Computed values

[r2SCAN] amorphous InGaZnO4 (cooled at 270 K/ps), O atom (bonded to 2 In and 1 Ga; 2.94 Å from the defect) at an O vacancy (charge 0; the missing O was bonded to 1 In and 2 Ga; nearest metals Ga at 1.7 Å, In at 2.0 Å, Ga at 2.1 Å, Ga at 3.0 Å and Zn at 3.3 Å) (remark: not checked against measurements; a learned potential made the glass; with the core hole its sign may differ): ΔEB(O 1s, initial state) with respect to the pristine-film O average = -0.16 eV, initial-state chemical shift of the O 1s XPS binding energy from the same atom's defect-free value = -0.35 eV